Crystal & Symmetry & Method & Remark & Result \\
\hline
Ba2SrS3 & P-3m1, no. 164 & r2SCAN+rVV10 & - & electron DOS mass mde 1.1 m₀; effective density of states at the conduction band edge at 300 K 2.8e+19 cm⁻³; energy separation to the next conduction band 1.52 eV; hole effective mass mh* 0.96 m₀; density of states effective mass of holes 1.8 m₀; valence-band effective DOS at 300 K 6.2e+19 cm⁻³ \\
Cs2PbMgBr6 & Fm-3m, no. 225 & r2SCAN + spin-orbit coupling & - & r²SCAN energy gap with spin-orbit interaction 3.13 eV \\
V2MnAl & Immm, no. 71 & DFT (r2SCAN) & - & plasma frequency ωp 3.26 eV; root-mean-square Fermi velocity 2.54 ×10⁵ m/s; λ × ρ0 12.6 ×10⁻¹⁶ Ω m²; minimum plasma frequency 1.94 eV; maximum plasma frequency 4.49 eV; product of bulk resistivity and mean free path (ρ0λ) along the optimal axis 6.96 ×10⁻¹⁶ Ω m² \\
Ti2NbAu & P4/mmm & DFT (r2SCAN) & - & spectral width of the hyperbolic regime 0.00 eV; average interband contribution to Im(ε) in the 800–2500 nm range 53 \\
K2Hg3V2O8(OH)2 & C2/m, no. 12 & DFT (r2SCAN) & - & Bader volume averaged over K sites 20.9 Å3; Bader volume averaged over Hg sites 19.9 Å3; Bader volume averaged over V sites 7.6 Å3; Bader volume averaged over O sites 16.9 Å3; Bader volume averaged over H sites 1.6 Å3 \\
Ni5Se8 & F-43m, no. 216 & DFT (r2SCAN) & - & G-modulus 28.0 GPa; Young's modulus 74.3 GPa; negative ratio of transverse to axial strain 0.33; ρ_calc 6.35 g/cc; incompressibility K 71.8 GPa; A^U 0.04 \\
Na2PmYTe4 & P2/m & r2SCAN+rVV10 & 4f levels left out & energy above hull (E_hull) 2 meV/atom; ρ_calc 5.16 g/cc; formation energy with SOC -1.564 eV/atom \\
Pt2Zn & I4/mmm, no. 139 & DFT (r2SCAN) & - & shortest Pt–Zn bond length 2.65 Å \\